DFT results

We ran HSE06 on r2SCAN geometries on an O atom (bonded to 3 In and 1 Zn at 1.97 to 2.16 Å) in non-crystalline In–Ga–Zn oxide with [In]:[Ga]:[Zn] = 4:1:1 (sample 3, generated by quenching, no defect introduced) (remark: such values missed their lab check; a learned potential made the glass) and found that its quadrupole coupling C_Q of ¹⁷O is 2.08 MHz.

When an As_{Al} center in zinc blende AlP (zero net charge) is calculated with r2SCAN + T-matrix and Boltzmann transport (remark: this method missed its lab check), the threshold defect concentration (lowering the lattice thermal conductivity at 300 K by 10%) is 2.3e+18 cm⁻³ and the threshold defect concentration (lowering the lattice thermal conductivity at 300 K by 50%) is 4.2e+19 cm⁻³.

When a T-phase (P4mm) BaTiO3 (001) layer between two grounded Al (001) contacts (17 cation planes thick, ending in BaO, fcc Al strained to fit the film, abrupt single-domain model) is calculated with TASK on r2SCAN+rVV10 geometries (remark: the same calculation in r2SCAN+rVV10 missed its lab check; an electrode reconstructed; sensitive to spin; carriers spilled into the film in r2SCAN+rVV10, so barriers and fields reflect a pinned band edge, not the interface; rough, as the potential in the film isn't linear; includes any change in the interface's bonding), the change in the electron barrier on polarization switching (pointing away from the electrode minus toward it) is 0.03 eV.

We ran r2SCAN+rVV10 on the reaction GaCl* + F* + SiCl4(g) → GaCl2* + SiFCl3(g) at a top Ga atom (originally bonded to 6 F) on GaF3(01-12) at its sixfold site (2.01 nm² cell) (remark: not checked against measurements; a state may be metastable) and found that its reaction energy of the ligand's uptake is -0.37 eV.